compound  system  method  remark  E<sub>seg</sub> relative to a substitutional site in bulk Mo (negative if bound) [eV]
Si at a Σ = 11 (332)[1-10] symmetric tilt GB in body-centred cubic Mo  solute swapped for a Mo atom 3.8 Å from the plane of the boundary, one per 0.93 nm² of boundary area  r2SCAN meta-GGA  this method missed its lab check  0.06